{"formula": "GaAlPSb", "sg": "R3m", "xc": "GGA-PBE", "isotropic shear modulus μ (Hill approximation) [GPa]": 36.92, "aggregate Young's modulus Y (VRH) [GPa]": 92.03, "second-order elastic constant C11 [GPa]": 116.3, "second-order elastic constant C12 [GPa]": 35.47, "second-order elastic constant C13 [GPa]": 28.67}
{"formula": "zinc-blende AlP", "sg": "F-43m", "case": "(110) surface, 5.8 Å film", "xc": "GGA-PBEsol", "theoretical minimum vertical band gap [eV]": 0.508, "measured": "bulk AlP (F-43m): smallest direct gap 3.56 eV (300 K)"}
{"formula": "sanmartinite (zinc tungsten oxide)", "case": "(001) surface plane, 10.0 Å film", "xc": "GGA-PBE", "γ_surf [J/m²]": 0.80}
{"formula": "Ge₈CoSi₂₃", "sg": "I4̄2m", "xc": "GGA-PBEsol", "remark": "doubtful: the moment doesn't fit the electron count, so bands are partly filled on this k-mesh", "maximum spin magnetic moment on a single atom [Bohr magnetons]": 0.293}
{"formula": "InGaZnO4", "sg": "R3m", "case": "(11-20) surface, 8.2 Å film", "xc": "PBE0+D3(BJ)-ATM", "theoretical minimum vertical band gap [eV]": 4.040, "measured": "bulk InGaZnO4 (R-3m): band gap 3.5 eV (single crystal)"}
{"formula": "Si4H", "case": "sheet, with F for the outermost H", "xc": "GGA-PBEsol", "ionisation energy [eV]": 6.49}
{"formula": "LaTaO₄ (lanthanum orthotantalate)", "sg": "I4̄m2", "case": "(100) surface plane, 10.0 Å film", "xc": "r²SCAN", "γ_surf [J/m²]": 0.65}
{"formula": "GeSb2Se2Te2", "sg": "R3m", "case": "sheet, 2 layers", "xc": "rev-vdW-DF2", "energy of cleavage [J/m²]": 0.38}
{"formula": "Li2Si", "sg": "R-3m", "case": "neutral Si-on-Li antisite (11-fold site), 24-atom cell", "xc": "RPBE", "electronic DOS in a window of about ±0.4 eV centered on the Fermi energy [states/eV per atom]": 0.259}
{"formula": "In₂Ga₃AlSb₃As₃", "sg": "Cm", "xc": "MACE-MPA-0+D3(BJ) (machine-learned potential)", "isotropic shear modulus μ (Hill approximation) [GPa]": 25.30, "aggregate Young's modulus Y (VRH) [GPa]": 65.93, "maximum phonon frequency at Γ (simulation cell) [cm⁻¹]": 326.2, "ΔE_mix vs. Cm In₂Ga₃AlAs₆ and Cm In₂Ga₃AlSb₆ [meV per atom]": 19.78, "VRH Poisson's ratio": 0.303, "theoretical Vickers hardness (Hv, empirical model) [GPa]": 3.821}
{"formula": "VPt₃", "sg": "Pm3̄m", "case": "(111) surface plane, 6.8 Å film", "xc": "MEAM (force field)", "γ_surf [J/m²]": 2.09}
{"formula": "NbW₂Mo₂", "sg": "Fmm2", "case": "(010) surface plane, 4.5 Å film", "xc": "PET-OMat-S (machine-learned potential)", "γ_surf [J/m²]": 2.73}